Task: estimate the r²SCAN+rVV10 result for MgGa2H2F6 [C2/m].
Answer: enthalpy of formation -2.38 eV/atom

Q: What does r²SCAN+U give for Na2CoV2O7 [P-421m]?
A: The enthalpy of formation is -2.19 eV/atom.

Q: What does HSE06 hybrid DFT give for Li2BeSiO4 [Pc]?
A: The enthalpy of formation is -2.73 eV/atom.

Q: What does HSEsol give for galenobismutite (PbBi2S4)?
A: The enthalpy of formation is -0.43 eV/atom.

Q: What does r²SCAN+rVV10 give for MgHg2Cd2Te5 [I-4m2]?
A: The enthalpy of formation is -0.47 eV/atom.

Q: What does HSE06 hybrid DFT give for BaAlBO4 [Cm]?
A: The enthalpy of formation is -2.96 eV/atom.

Task: estimate the r2SCAN meta-GGA result for ErIG (Er3Fe5O12).
Answer: enthalpy of formation -2.57 eV/atom

Task: estimate the r2SCAN meta-GGA result for BaCu3As2 [C2/m].
Answer: enthalpy of formation -0.51 eV/atom

Task: estimate the r2SCAN meta-GGA result for Ti2Nb3Mo4 [I4/mmm].
Answer: enthalpy of formation -0.07 eV/atom

Q: What does r²SCAN+rVV10 give for Y6SbP4 [Cmcm]?
A: The enthalpy of formation is -1.66 eV/atom.

Q: What does r2SCAN meta-GGA give for GdZn3N3 [P63/mmc]?
A: The enthalpy of formation is -0.57 eV/atom.

Q: What does r2SCAN meta-GGA give for Zr3N [R-3c]?
A: The enthalpy of formation is -1.02 eV/atom.

Q: What does r2SCAN meta-GGA give for Mg2MnPd5 [Pbam]?
A: The enthalpy of formation is -0.58 eV/atom.

Task: estimate the r2SCAN meta-GGA result for Bi2Ta3S6 [P63/mcm].
Answer: enthalpy of formation -1.02 eV/atom

Task: estimate the r2SCAN meta-GGA result for Rb3GdBr6 [C2/c].
Answer: enthalpy of formation -2.10 eV/atom

Task: estimate the r2SCAN meta-GGA result for LaMg3Ir [P21/m].
Answer: enthalpy of formation -0.37 eV/atom